{"compound": "Li2AgF3", "space_group": "P-3m1", "method": "AM05", "calculated minimum vertical band gap [eV]": 2.317}
{"compound": "Ag2MgGeS2Se2", "space_group": "Fmm2", "method": "MGGAC", "remark": "doubtful", "hole effective mass (harmonic mean over directions) [m_0]": 0.933}
{"compound": "Sr3Au2Sn3Pb", "space_group": "P1", "system": "ordering with P1 symmetry, 50% of pairs unlike", "method": "PET-OMAD-S (machine-learned potential)", "G_VRH [GPa]": 21.40, "VRH-averaged elastic modulus E [GPa]": 55.32, "ω_max(Γ) of the simulation cell [cm-1]": 168.1, "total energy minus that of the Cm configuration in which 33% of pairs are unlike [meV/atom]": -4.239, "Hill-averaged Poisson ratio": 0.292, "vL (polycrystal) [km/s]": 3.022}
{"compound": "Ca2MoO5", "space_group": "C2", "system": "-2.25% biaxial strain in the (001) plane, other dimensions held", "method": "LAK", "calculated minimum vertical band gap [eV]": 3.595}
{"compound": "NbCo2Pb", "space_group": "Fm-3m", "method": "DFT-PBEsol", "magnetization M [μ_B/atom]": 0.40}
{"compound": "WIr3Co2", "space_group": "C2/m", "method": "DFT-PBEsol", "remark": "doubtful", "magnetization M [μ_B/atom]": 0.36}
{"compound": "Zr3NbAl2C2", "space_group": "P-6m2", "method": "MACE-MPA-0 (machine-learned potential)", "volume per atom [A^3/atom]": 16.6}
{"compound": "Sr2CdO2I2", "space_group": "C2/m", "method": "DFT-r2SCAN", "Debye characteristic temperature from elastic data [K]": 189.7}
{"compound": "NbSnS2Se2", "space_group": "P-3m1", "method": "HSE06+D3(BJ)", "DOS within ~0.2 eV of EF [states/eV per atom]": 0.277}
{"compound": "Ag2In4BiSbS4", "space_group": "C222", "method": "PET-MAD-S 1.6+D3(BJ) (machine-learned potential)", "remark": "without LO-TO splitting", "maximum zone-center phonon frequency (no LO-TO splitting) [cm-1]": 283}
{"compound": "Al2SeS", "space_group": "R3m", "method": "r²SCAN+D3(BJ)", "volume per atom [A^3/atom]": 23.2}
{"compound": "CuNbN2", "space_group": "R-3m", "method": "DFT-HSE06", "volume per atom [A^3/atom]": 12.3}
{"compound": "Mg2CdZnTe4", "space_group": "Pmm2", "method": "DFT-HSE06", "ΔE relative to the P-4m2 configuration [meV/atom]": -2.426}
{"compound": "RuAlO4", "space_group": "P2_1/c", "method": "MACE-MPA-0 (machine-learned potential)", "G_VRH [GPa]": 80.47, "VRH-averaged elastic modulus E [GPa]": 209.4, "Hill-averaged Poisson ratio": 0.301, "vL (polycrystal) [km/s]": 7.330, "S-wave velocity of the polycrystalline material [km/s]": 3.909, "Debye characteristic temperature from elastic data [K]": 601.6}
{"compound": "MgPbZn2Se4", "space_group": "I-42m", "method": "BEEF-vdW", "volume per atom [A^3/atom]": 28.7}
{"compound": "NaBiS2", "space_group": "R3m", "method": "DFT-PBEsol", "remark": "without LO-TO splitting", "maximum zone-center phonon frequency (no LO-TO splitting) [cm-1]": 256}
{"compound": "SnGeN2", "space_group": "R-3m", "method": "v2-sregTM", "DOS within ~0.4 eV of EF [states/eV per atom]": 0.148}
{"compound": "CrOCl", "system": "isolated sheet, +1% in-plane uniaxial strain perpendicular to the shortest lattice vector, other dimensions fixed", "method": "DFT-r2SCAN", "largest on-site spin moment [μB]": 2.916, "E(ε) − E(0) [meV/atom]": 1.115, "σ2D (uniaxial, tensile positive) [N/m]": 1.912}
{"compound": "NiFe", "space_group": "Pm-3m", "method": "DFT-HSE06", "remark": "doubtful: it includes the strain energy of another functional's geometry", "enthalpy of formation [eV per atom]": -0.03}
{"compound": "RuI3", "space_group": "P63/mcm", "method": "vdW-DF3-opt2", "calculated band gap Eg [eV]": 0.00}
{"compound": "Ca2MgHgAs4", "space_group": "I-4m2", "method": "PET-MAD-S 1.6 (machine-learned potential)", "enthalpy of formation [eV per atom]": -0.74}
{"compound": "CoCr2Se4", "space_group": "C2/m", "system": "+3% biaxial strain parallel to (001), zero out-of-plane strain", "method": "DFT-HSE06", "calculated band gap Eg [eV]": 0.00}
{"compound": "WZnO2", "space_group": "R-3m", "method": "DFT-r2SCAN", "enthalpy of formation [eV per atom]": -1.25}
{"compound": "CH3N3O2S", "space_group": "P-1", "system": "+1% uniaxial strain along [001]", "method": "DD-r²SCANH", "calculated minimum vertical band gap [eV]": 8.329}